Calculated properties

1. monoclinic Tl2CaUSe4 [#10]: r2SCAN+rVV10 formation energy from the elements -1.35 eV/atom
2. MgInSb [Pnma]: r2SCAN+rVV10 formation energy from the elements -0.25 eV/atom
3. monoclinic BiPaS3 [#11]: r2SCAN+rVV10 formation energy from the elements -1.27 eV/atom
4. tetragonal TaAuAl2 [#123]: r2SCAN meta-GGA formation energy from the elements -0.33 eV/atom
5. monoclinic Sr6Sb3As [#14]: r2SCAN+rVV10 formation energy from the elements -1.22 eV/atom
6. AuZnBi [Cmcm]: r2SCAN+rVV10 formation energy from the elements -0.04 eV/atom
7. monoclinic Ag4Te2S [#12]: r2SCAN meta-GGA formation energy from the elements -0.05 eV/atom
8. orthorhombic Sc5Ga2Bi2 [#64]: r2SCAN meta-GGA formation energy from the elements -0.77 eV/atom
9. orthorhombic Y6Ag5In [#65]: r2SCAN meta-GGA formation energy from the elements -0.38 eV/atom
10. tetragonal Zr2Pt9Al [#123]: r2SCAN meta-GGA formation energy from the elements -0.99 eV/atom
11. triclinic C20H13ClO3 [#2]: r2SCAN+rVV10 formation energy from the elements -0.13 eV/atom
12. monoclinic NaH3Se2O6 [#14]: r2SCAN meta-GGA formation energy from the elements -1.05 eV/atom; vs experiment: formation enthalpy = -1316.6 kJ/mol (single crystal, 298.15 K, solution/reaction calorimetry)
13. Mg7Zr [Fm-3m]: r2SCAN meta-GGA formation energy from the elements 0.05 eV/atom
14. Mo3Mn3N [Fd-3m]: r2SCAN meta-GGA formation energy from the elements -0.18 eV/atom
15. tetragonal Cs2KVOF5 [#107]: r2SCAN+U formation energy from the elements -3.06 eV/atom
16. trigonal Sc2Ni6Si [#164]: r2SCAN meta-GGA formation energy from the elements -0.51 eV/atom
17. trigonal Cs2CaRuH6 [#164]: r2SCAN meta-GGA formation energy from the elements -0.40 eV/atom
18. orthorhombic K2CdAu4S4 [#72]: r2SCAN meta-GGA formation energy from the elements -0.69 eV/atom
19. monoclinic PdCl4 [#15]: r2SCAN+rVV10 formation energy from the elements -0.55 eV/atom
20. trigonal RbBaGaF6 [#163]: r2SCAN meta-GGA formation energy from the elements -3.36 eV/atom
21. monoclinic Li3CrNp2Se6 [#12]: r2SCAN meta-GGA formation energy from the elements -1.50 eV/atom
22. tetragonal Ba4Sb2O [#107]: r2SCAN+rVV10 formation energy from the elements -1.81 eV/atom
23. rhombohedral CsAg2YBr6 [#146]: r2SCAN+rVV10 formation energy from the elements -1.42 eV/atom
24. hexagonal Ti2Sn [#194]: r2SCAN meta-GGA formation energy from the elements -0.37 eV/atom